Calculated properties

* a-InGaZnO₄, reaction Ga-O + NH3 → Ga-NH2 + H-O of one molecule with one Ga-O bond, TS, representative 1.84 Å bond, attacked Ga with 4 O neighbours, leaving O with 2 Ga + 1 Zn neighbours at 118° and 122° to the bond: r2SCAN+rVV10 (remark: a learned potential made the glass; other bonds change too; the attacked bond doesn't fully break) Bader charge on Ga at the site of attack 1.89 e, net atomic charge of the leaving O from Bader analysis -1.30 e, atoms-in-molecules (AIM) net charge of the molecule's nitrogen -1.41 e, QTAIM charge of the transferred H atom 0.64 e